DFT results

Y2NiIn in P4/mmm was studied in DFT (r2SCAN), where its bulk modulus equals 73 GPa. trigonal cesium lithium zirconium bromide CsLiZrBr6 in No. 163 was studied in r2SCAN+rVV10, where its mean electron effective mass equals 7.80 m_e. Within DFT (r2SCAN), monoclinic Ba2GaAl2 intermetallic in No. 12 is found to have a formation energy of -0.3 eV/atom. orthorhombic ScIrPtZn intermetallic in No. 47 was studied in DFT (r2SCAN), where its width of hyperbolic range equals 0.00 eV and its mean interband ε2 from 800 to 2500 nm equals 34. Within DFT (r2SCAN), tetragonal calcium rhodium platinum antimonide Ca2Rh3PtSb4 in No. 115 is found to have a unscreened plasma energy of free electrons of 4.32 eV, a least unscreened plasma energy over polarisations of 2.89 eV, a lowest plasmon of 15.92 eV, a plasmonic quality −ε1/ε2 at 633 nm of 0.42, a sunlight absorbed by an opaque piece of 42 % and a daylight through a 10 nm film of 45 %. Within DFT (r2SCAN), tetragonal Nb14MoPt intermetallic in No. 123 is found to have a formation energy of -0.1 eV/atom. monoclinic CrUOSe2 in No. 12 was studied in DFT (r2SCAN), where its mean Bader basin volume (Cr) equals 10.5 Å³, its mean Bader basin volume (U) equals 19.2 Å³, its mean Bader basin volume (O) equals 11.8 Å³ and its mean Bader basin volume (Se) equals 25.3 Å³. monoclinic Ca6O5F in No. 12 was studied in DFT (r2SCAN), where its plasma frequency equals 3.17 eV, its rms Fermi velocity equals 5.43 ×10⁵ m/s, its resistivity times mean free path equals 27.2 ×10⁻¹⁶ Ω m², its lowest plasma frequency equals 3.01 eV, its highest plasma frequency equals 3.35 eV and its resistivity times mean free path along best axis equals 24.5 ×10⁻¹⁶ Ω m².